Simulation summary

Within PET-OMat-S (machine-learned potential), In7AlN4P4 [P3m1] is found to have a lowest Γ-point phonon frequency excluding acoustic modes (imaginary reported as negative) of 23.37 cm-1.
intermetallic Ru2Co2Cu [I4mm] was studied in PET-OMat-S (machine-learned potential), where its lowest Γ-point phonon frequency excluding acoustic modes (imaginary reported as negative) equals 103.0 cm-1.
Within MACE-MPA-0 (machine-learned potential), Al5P2Sb3 [Imm2] is found to have a lowest Γ-point phonon frequency excluding acoustic modes (imaginary reported as negative) of 57.71 cm-1.
Pb4ZnSeTe4 [I4/mmm] was studied in PBEsol, where its lowest Γ-point phonon frequency excluding acoustic modes (imaginary reported as negative) equals -115.6 cm-1, its photon energy at which the absorption coefficient reaches 10 μm⁻¹ equals 1.133 eV, its 589 nm reflectivity equals 66.62 %, its refractive index at 589 nm equals 4.814, its imaginary part of the refractive index at 589 nm equals 4.888 and its refractive index at 193 nm equals 1.322.
Within PET-OMat-S (machine-learned potential), Sr3Li2Fe2O5Se2 [I4/mmm] is found to have a lowest Γ-point phonon frequency excluding acoustic modes (imaginary reported as negative) of 57.43 cm-1.
Within PBEsol, LiO2I [C2/c] is found to have a lowest Γ-point phonon frequency excluding acoustic modes (imaginary reported as negative) of -135.1 cm-1, a photon energy at which the absorption coefficient reaches 10 μm⁻¹ of 1.712 eV, a 589 nm reflectivity of 35.50 %, a refractive index at 589 nm of 3.556, an imaginary part of the refractive index at 589 nm of 1.137 and a refractive index at 193 nm of 1.461.
intermetallic NiCuAl4 [P3m1] was studied in PET-OMat-S (machine-learned potential), where its lowest Γ-point phonon frequency excluding acoustic modes (imaginary reported as negative) equals 63.80 cm-1.
BaPdO3 [P63/mmc] was studied in WC, where its lowest Γ-point phonon frequency excluding acoustic modes (imaginary reported as negative) equals -57.16 cm-1.